1. rhombohedral Mn3Fe26 (R3m): r2SCAN density 7.67 g cm⁻³, signed distance to the hull of all other phases (positive above) 140 meV per atom, crystal binding energy relative to isolated atoms 4.38 eV/atom, Fermi-level density of states 0.92 per eV per atom